Simulation summary

Crystal, Symmetry, Theory, ħω_p [eV], RMS Fermi velocity [×10⁵ m/s], Product of resistivity and mean free path [×10⁻¹⁶ Ω m²]
L12 Cu3Al, Pm-3m, r²SCAN, 9.27, 11.9, 6.91
η-carbide Cr3Nb3C, -, r²SCAN, 1.11, 2.11, 94.6